Simulation summary

We ran rSCAN on SnSi3 in Pmma (-1% uniaxial strain along [001]) and found that its D(E) averaged from about 0.2 eV below to about 0.2 eV above E_F is 0.087 states/eV per atom.
We ran vdW-DF on In4SSe5 in C2/m and found that its D(E) averaged from about 0.2 eV below to about 0.2 eV above E_F is 0.106 states/eV per atom.
When Pt3Cu in Cmmm is calculated with DFT (PBEsol), the D(E) averaged from about 0.2 eV below to about 0.2 eV above E_F is 0.841 states/eV per atom, the directionally averaged bare plasma frequency is 7.435 eV and the bulk resistivity × MFP, directional mean is 5.890 10⁻¹⁶ Ω m².
When GaCu2CaSi in I4mm (using the CaRh2GaSi cell parameters) is calculated with LAK, the D(E) averaged from about 0.2 eV below to about 0.2 eV above E_F is 0.398 states/eV per atom.
We ran DFT-LDA on IrBaGe in P4/nmm (+1.5% equibiaxial strain in (001)) and found that its D(E) averaged from about 0.2 eV below to about 0.2 eV above E_F is 0.694 states/eV per atom.
We ran DFT (PBEsol) on AuPt3 in P4/mmm and found that its D(E) averaged from about 0.2 eV below to about 0.2 eV above E_F is 1.493 states/eV per atom, its mean magnitude of the group velocity on the Fermi surface is 3.268 10⁵ m/s, its directionally averaged bare plasma frequency is 6.747 eV, its ħω_p,ab is 6.919 eV, its intraband plasma energy for polarisation parallel to the c axis is 6.388 eV and its bulk resistivity × MFP, directional mean is 5.468 10⁻¹⁶ Ω m².
We ran MS0 on V2Cr3 in I4/mmm (+0.5% biaxial strain in the (110) plane) and found that its D(E) averaged from about 0.2 eV below to about 0.2 eV above E_F is 0.663 states/eV per atom, its ΔE vs. the undeformed cell is 0.680 meV/atom and its avg. in-plane stress (+ = tension) is 1.698 GPa.
When RhRuFeGe in F-43m is calculated with DFT-LDA, the D(E) averaged from about 0.2 eV below to about 0.2 eV above E_F is 0.901 states/eV per atom, the mean magnitude of the group velocity on the Fermi surface is 2.073 10⁵ m/s, the spin polarisation of the electronic states near the Fermi level is -58.09 % and the maximum spin magnetic moment on a single atom is 2.851 Bohr magnetons.
We ran DFT-LDA on GaIn2Te2Se in P-3m1 (-1.5% equibiaxial strain in (11-20)) (remark: doubtful) and found that its D(E) averaged from about 0.2 eV below to about 0.2 eV above E_F is 0.378 states/eV per atom.
We ran HSE06 hybrid DFT on NbTa3 in Cmcm and found that its D(E) averaged from about 0.2 eV below to about 0.2 eV above E_F is 1.168 states/eV per atom.
When Ga4IrPdLa2 in Amm2 is calculated with r2SCAN+SOC, the D(E) averaged from about 0.2 eV below to about 0.2 eV above E_F is 0.562 states/eV per atom.
We ran r2SCAN meta-GGA on Al4RhW3 in Cmmm and found that its D(E) averaged from about 0.2 eV below to about 0.2 eV above E_F is 0.435 states/eV per atom.